Calculated properties

Formula & Symmetry & Case & Functional & Remark & Result \\
\hline
the gas-phase dissociative ionization e⁻ + HCOOH → HOCH⁺ + O + 2 e⁻ & - & parent molecule: formic acid & CCSD(T)//ωB97X-D3(BJ) & - & thermochemical threshold energy at 0 K 16.35 eV \\
α-quartz SiO2 & P3221 & interstitial Zr, in the lowest form on its migration path & PBEsol & not checked against measurements & relaxation volume (charge +2, Fermi level at the valence band top) 10.0 Å³; relaxation volume (charge +2, Fermi level at the conduction band bottom) 35.0 Å³ \\